DFT results

monoclinic P8Sr5 in C2/m, no. 12, (021) surface plane / DFT (r2SCAN) / γ_surf: 0.73 J/m²
monoclinic Lu2O6W in P2/c, no. 13 / r2SCAN+U / particle elongation (Gibbs–Wulff construction): 1.01 / flatness of the equilibrium crystal habit: 1.056 / Wulff area ratio A_{hkl}/A_total for the dominant form: 42 % / mean surface energy of the equilibrium morphology: 1.10 J/m² / energy of formation for a particle 5 nanometres in size: -3.173 eV per atom / sphericity of the equilibrium crystal shape: 0.90
orthorhombic ordered InSb0.75P0.25 in Pmm2, no. 25 / HSE06+D3 / computed minimum vertical gap between the valence and conduction bands: 0.46 eV / computed E_gap with SO coupling: 0.29 eV / calculated density: 5.73 g cm⁻³ / decomposition energy (negative if stable): 27 meV per atom
orthorhombic PdSe2 in Pbca / hybrid DFT (HSE06) / computed minimum vertical gap between the valence and conduction bands: 1.24 eV
tetragonal AuI in P42/ncm, no. 138 / hybrid DFT (HSE06) / computed VBM–CBM gap: 2.20 eV
orthorhombic NbO32Zr15 in I222, no. 23 / DFT (r2SCAN) (remark: the magnetic order is undecided) / magnetization M: 0.02 μ_B/atom
monoclinic Ga2La4O9 in P21/c, no. 14 / r2SCAN+rVV10 / magnetization M: 0.00 μ_B/atom
tetragonal CsI5Pb2 in I4/mcm, no. 140 / hybrid DFT (HSE06) / computed VBM–CBM gap: 2.69 eV
tetragonal Cd4In2MnTe8 in I-4m2, no. 119 / r2SCAN+rVV10 / E_form: -0.49 eV per atom
rhombohedral BiTl4 in R-3m, no. 166, (0001) surface plane / DFT (r2SCAN) (remark: on the first side of (0001), nearest to Tl) / r2SCAN H2(g) dissociative chemisorption barrier: 1.7 eV / H2 dissociated-state energy with the fragments next to each other (r2SCAN meta-GGA): 1.21 eV / r2SCAN saddle-point energy for H2 dissociation: 1.70 eV
trigonal ordered Cd0.2Zn0.8Te in P3m1, no. 156 / hybrid DFT (HSE06) / computed VBM–CBM gap: 1.86 eV
orthorhombic O4SnV in Cmmm, no. 65 / hybrid DFT (HSE06) / computed minimum vertical gap between the valence and conduction bands: 2.92 eV / computed E_gap with SO coupling: 2.75 eV